Computed values

[r2SCAN] hafnium segregated at the Mo(110)∥TiN(001) coincidence interface, Γ = 1/0.84 atoms/nm², 12:10 interface supercell, twisted by 26.2°, TiN lattice strained -1.9% and -4.1% (remark: this method missed its lab check; an idealized interface, with no sites tried inside the TiN; the fracture surfaces are metastable): Rice-Wang change in the work of separation per solute atom (negative if embrittling) (solute on the TiN fracture surface) = 4.15 eV, change in the work of separation per area (solute on the TiN fracture surface) = 0.79 J/m²
[r2SCAN] cubic yttrium(III) oxide (Ia3̄, No. 206), Hf-for-Y substitution next to a N-for-O substitution, lowest-energy configuration for each charge state (remark: not checked against measurements): lowest principal value of the elastic dipole (positive if it expands the crystal) (charge 0) = -7.0 eV, middle principal value of the elastic dipole (positive if it expands the crystal) (charge 0) = -6.4 eV, highest principal value of the elastic dipole (positive if it expands the crystal) (charge 0) = -2.9 eV
[PBEsol] Ag impurity at the hcp Ru (112̄3)[11̄00] symmetric tilt GB, 1.21 solutes per nm² of boundary (remark: the same calculation in r2SCAN missed its lab check): segregation energy from its most stable site in bulk Ru (negative if bound) (most stable site) = -1.20 eV
[r2SCAN] fcc Rh symmetric tilt Σ5 (210)/[001] GB with Pt solute, replacing Rh at the most open boundary site, coverage of one solute atom per 0.81 nm² (remark: this method missed its lab check): segregation energy from a substitutional site in bulk Rh (negative if bound) = -0.29 eV
[r2SCAN] tantalum disilicide (P6₂22, No. 180), C40-type structure, tensile axis [0001], uniaxial stress state (remark: past the first instability in r2SCAN): transverse strain (perpendicular to the load and to [2-1-10], at 17.5% tensile strain) = -2.6 %, transverse strain (perpendicular to the load and to [2-1-10], at 20% tensile strain) = -2.9 %, transverse strain (perpendicular to the load and to [2-1-10], at 22.5% tensile strain) = -3.3 %, transverse strain (perpendicular to the load and to [2-1-10], at 25% tensile strain) = -3.5 %
[RPBE] O vacancy near the interface of amorphous SiO2 on rutile SnO2(101), 1.9 Å into the rutile SnO2 from interface 1, total charge 0, reaction: the O vacancy + H2 → 2 H on its cations (remark: one path at one site in one model; the H2 is bound to the site; not checked against measurements): forward barrier = 0.23 eV, reverse barrier = 1.24 eV, reaction energy (final less initial state) = -1.01 eV
[LAK on r²SCAN geometries] a-InGaZnO (In:Ga:Zn = 2:3:1), H atom (neighbours Ga at 1.55 Å (which has 3 O), In at 2.19 Å (3 O); nearest O at 2.56 and 2.67 Å; H at 2.19 Å) at an O vacancy holding two H (charge 0; as two H on metals; the missing O was bonded to 1 In and 2 Ga; nearest metals In at 1.9 Å, Ga at 2.0 Å, Ga at 2.5 Å, Ga at 3.2 Å and Ga at 3.6 Å) (remark: such values missed their lab check, which had only other elements; a learned potential made the glass; includes a lasting rearrangement of the glass): quadrupole coupling C_Q of ²H = 0.087 MHz, field-gradient asymmetry η = 0.15
[TASK] O vacancy in the interfacial region of orthorhombic HfO₂(100) on amorphous SiO₂, 0.3 Å into orthorhombic HfO₂ from interface 2, site bonded to 2 Hf + 1 Si (remark: one site in one model; shallow levels aren't counted; the defect moves or rebonds away from this site): stable charge with the Fermi level at the VBM of orthorhombic HfO2 = 2 e, stable charge with the Fermi level at the CBM of orthorhombic HfO2 = -2 e
[ωB97M-V//ωB97X-D3(BJ)] gas-phase dissociation As(NH2)(OtBu)2⁺ → As(NH2)(OtBu)⁺ + OtBu (remark: not checked against measurements): dissociation energy at 0 K = 1.41 eV
[rev-vdW-DF2] (101̄0) surface of GaN with one NH₂ group bonded to each outermost gallium and one hydrogen atom to each outermost nitrogen, band of the Ga-N stretch of NH bonded to Ga and Si (mixed with the Si-N stretch of NH bonded to Ga and Si; one mode per cell) at the reacting site after the step N-H* + SiMe3(NMe2) → N-SiMe3* + HNMe2, 1.0 nm² surface cell (remark: the product may have lower forms): mean length of the stretching bonds = 1.906 Å
[LDA on r²SCAN+rVV10 geometries] wurtzite-phase Al₀.₆₇Sc₀.₃₃N (0001) layer between two grounded Ti-terminated TiN (111) contacts, 8 cation layers, zigzag-chain ordered alloy, rock-salt TiN lattice-matched to the film, abrupt monodomain, interfacial electrode metal plane at the top interface substituted by Nb, polarization directed toward the top interface (remark: not checked against measurements; the electrode is strained by up to 5.6%): shift of the top interface's electron barrier from the unmodified interface's = -0.11 eV
[DLPNO-CCSD(T)/CBS//B3LYP-D4 plus ωB97M-V/SMD solvation] the aqueous cleavage of the Si-N bond of Si(NH2)2(OH)-NH2 (a cluster model of silicon nitride) by HF with HCl, 3 further explicit waters, etchant at 1 mol/L, its parts already together, associative path (remark: this method missed its lab check; the change with temperature is unreliable; ωB97M-V's Si-N barriers are far below those from measured etch rates): log10 of the Eyring rate per bond in s⁻¹ (80 °C, 1 mol/L of preassociated etchant) = 7.2
[PBE0-D3(BJ)//ωB97X-D3(BJ)] the gas-phase protolysis TaBr5 + CH3CH2OH → Ta(CH3CH2O)Br4 + HBr (remark: the same calculation in ωB97M-V missed its lab check on activation energies): activation enthalpy at 298 K (from separated reactants, singlet path) = -14.3 kJ/mol
[r²SCAN+rVV10] α-cristobalite SiO₂(101) surface with 4.9 Cl atoms per nm², surface Si atom (bonded to 3 O, and to O of the adsorbate; 2.4 Å below the adsorbate-free surface's top heavy atom) beside reacted O3 (turned into ClO3 (with Cl from the slab, on Si)), coverage 0.61 × 10¹⁴ cm⁻² (remark: other products may be lower): bond length Si-O = 1.61 Å, bond length Si-O (to the adsorbate) = 1.66 Å
[ωB97M-V//ωB97X-D3(BJ)] gaseous MoCl5(SH), name: pentachloro(sulfanyl)molybdenum (remark: not checked against measurements; unsure, as CCSD(T) disagrees): adiabatic ionization energy (the cation is rearranged) = 7.54 eV, vertical electron affinity = 4.42 eV, anion vertical detachment energy = 5.08 eV
[LDA] (111) BaTiO₃/BaSnO₃ perovskite SL, repeat unit of 2 + 2 cation layers, cell fully relaxed in R3̄m, pseudocubic a, b, c from shortest to longest (remark: the same calculation in PBEsol on the r2SCAN+rVV10 structure missed its lab check): optical permittivity along a = 5.42, optical permittivity along b = 5.42, optical permittivity along c = 5.42
[optB86b-vdW on r²SCAN geometries] RhSi (Pnma), W migration by the vacancy mechanism, on Rh's site, paired with a vacancy of Rh, axes b < a < c (remark: not checked against measurements): solute-vacancy binding energy (positive if they attract) = 0.24 eV
[HSE06] Ga at the As site near the GaAs(110) interface with HfO₂ on top, at 3.1 Å into GaAs off interface 1, the GaAs (110) upper face bordering HfO₂, with bonds to 4 Ga (remark: one site in one model; includes a wider rearrangement of the stack; not converged with the cell's size; this method missed its lab check): effective correlation energy U (charge +1) = -0.10 eV
[r2SCAN] niobium disilicide (P6₂22, No. 180), Cd diffusion by exchange with a vacancy, Si-site species + V_Si pair, chemical-potential range cut off by elemental precipitation or spontaneous vacancies, stability against other compounds not imposed (remark: this method missed its lab check; diffusion in real samples may be far faster): activation energy of diffusion with equilibrium vacancies (Nb-rich) = 2.35 eV, activation energy of diffusion with equilibrium vacancies (Si-rich) = 3.15 eV
[HSE06] V_Si near the fully strained Si₀.₅Ge₀.₅/Si(001) heterointerface, Δz = 2.0 Å into Si from interface 1, site with coordination 4 (all Si) (remark: one site in one model): shortest distance across the vacancy, Si-Si (charge state -1) = 2.73 Å, largest Hirshfeld spin of one atom, on Si (charge state -1) = 0.26 μB
[r2SCAN] purple gold (Fm3̄m, No. 225), freestanding 0.8 nm thick membrane with (100) surface orientation, made, 5 atomic layers, symmetric Al termination: relaxed interlayer spacing (layers 1 and 2 from the top) = 1.490 Å, relaxed interlayer spacing (layers 2 and 3 from the top) = 1.493 Å, relaxed interlayer spacing (layers 3 and 4 from the top) = 1.493 Å
[DD-r²SCAN] 2H-tungsten(IV) selenide (P6₃/mmc, No. 194), Re-for-W substitution, M_tot = 1 μ_B at q = 0, M_tot = 0 μ_B at q = -1 (remark: such values missed their lab check): relaxation energy (charge 0, from the geometry of charge -1) = 0.19 eV, Huang Rhys factor (charge 0, from the geometry of charge -1) = 13, effective phonon energy (charge 0, along the 0/-1 configuration coordinate) = 14 meV, relaxation energy (charge -1, from the geometry of charge 0) = 0.14 eV, Huang Rhys factor (charge -1, from the geometry of charge 0) = 9.6, effective phonon energy (charge -1, along the 0/-1 configuration coordinate) = 14 meV
[r2SCAN] Ta2AlC (P63/mmc), N migration by the interstitial mechanism, at the highest saddle for diffusion within the (001) plane, N next to 2 Al and 1 Ta: shortest N-Al distance = 1.87 Å, shortest N-Ta distance = 2.04 Å, distance of N from the nearest ideal Al site = 1.65 Å, length of N's hop = 2.00 Å
[r²SCAN+rVV10] GeO₂ in non-crystalline form, one NH3 molecule, transition state with closest guest–host pair H···O at 2.24 Å, in one cell's bottleneck centred 2.81 Å from the nearest atom of the glass without the guest (remark: a learned potential made the glass; one of the path's saddles is unconfirmed, so the barrier may be too low; a lower path may be missing): harmonic wavenumber of the guest with the glass held still (highest mode) = 3590 cm-1, harmonic wavenumber of the guest with the glass held still (2nd highest mode) = 3560 cm-1, harmonic wavenumber of the guest with the glass held still (3rd highest mode) = 3440 cm-1, harmonic wavenumber of the guest with the glass held still (4th highest mode) = 1650 cm-1, harmonic wavenumber of the guest with the glass held still (5th highest mode) = 1640 cm-1, harmonic wavenumber of the guest with the glass held still (6th highest mode) = 1020 cm-1